Simulation summary

compound, symmetry, case, functional, remark, result
wurtzite GaN, P63mc, "Al on Ga's site next to interstitial H, in its lowest form at each charge", r2SCAN, not checked against measurements, "trace of the relaxation volume tensor for q = +1, E_F at the VBM 5.2 Å³; V_rel (q = +1, E_F = CBM) 11.0 Å³; change in formation energy per unit tensile biaxial strain in the (001) plane for charge state +1 with the Fermi level at the valence band maximum -86 meV/%; rate of change of the formation energy with uniaxial-stress tensile strain along [100], q = +1, Fermi energy at the valence band edge, lowest value over orientations -30 meV/%; formation energy change per unit tensile strain under [100] uniaxial stress, highest value over orientations, q = +1, E_F at the valence band maximum -28 meV/%"
body-centered cubic wolfram, -, point defect Re_W, PBEsol, this method missed its lab check, "relaxation volume ΔV_rel -1.1 Å³; rate of change of formation energy with (110) in-plane biaxial tensile strain 26 meV/%; strain coefficient of the formation energy for uniaxial stress along [100], tension positive 10 meV/%"
cubic gold (Au), #225, point defect Cd_Au, RPBE, the same calculation in PBEsol missed its lab check, "relaxation volume ΔV_rel 2.4 Å³; rate of change of formation energy with (111) in-plane biaxial tensile strain -10 meV/%; strain coefficient of the formation energy for uniaxial stress along [100], tension positive -1 meV/%"
m-zirconium(IV) oxide, -, "point defect C_i, ground-state configuration along the migration path", DD-r²SCAN, not checked against measurements, "trace of the relaxation volume tensor for q = -2, E_F at the VBM 13.7 Å³; V_rel (q = -2, E_F = CBM) 13.1 Å³"
3C-carborundum, #216, "nearest-neighbor B_C–O_C pair, minimum-energy configuration at every charge state", r2SCAN, not checked against measurements, "trace of the relaxation volume tensor for q = +1, E_F at the VBM 4.0 Å³; V_rel (q = +1, E_F = CBM) 3.5 Å³; lower bound over defect orientations of the formation energy change per unit tensile biaxial strain in the (001) plane, charge +1, Fermi level at VBM -87 meV/%; (dE_f/dε_∥)_max over orientations, (001) biaxial strain, tension positive, q = +1, E_F = E_VBM -53 meV/%; rate of change of the formation energy with uniaxial-stress tensile strain along [110], q = +1, Fermi energy at the valence band edge, lowest value over orientations -66 meV/%; formation energy change per unit tensile strain under [110] uniaxial stress, highest value over orientations, q = +1, E_F at the valence band maximum -20 meV/%"
alpha-aluminum(III) oxide, #167, "nearest-neighbor Be_Al–V_Al pair, ground-state configuration along the migration path", PBEsol, the pair may not be bound; a rival form or path lies close; not checked against measurements, "trace of the relaxation volume tensor for q = -4, E_F at the VBM 6.9 Å³; V_rel (q = -4, E_F = CBM) -25.9 Å³"
monoclinic indium gallium zinc oxide (InGaZnO4), #10, "nearest-neighbor N_O–V_O pair, ordered cations, ground-state configuration in each charge state", r2SCAN, not checked against measurements, "trace of the relaxation volume tensor for q = +1, E_F at the VBM 3.3 Å³; V_rel (q = +1, E_F = CBM) 6.5 Å³; change in formation energy per unit tensile biaxial strain in the (001) plane for charge state +1 with the Fermi level at the valence band maximum -75 meV/%; dE_f/dε (uniaxial stress ∥ [100], tensile ε > 0, q = +1, E_F = E_VBM) -62 meV/%"
wurtzite aluminium nitride, #186, "point defect Ru_Al, minimum-energy configuration at every charge state", DD-r²SCAN, not checked against measurements, "relaxation volume in charge state 0 4.7 Å³; strain derivative of the formation energy in charge state 0 under tensile biaxial strain in the (001) plane -194 meV/%; strain derivative of the defect formation energy for uniaxial stress along [100] (tensile strain positive), charge state 0, minimum over defect orientations -78 meV/%; strain derivative of the defect formation energy for uniaxial stress along [100] (tensile strain positive), charge state 0, maximum over defect orientations -50 meV/%"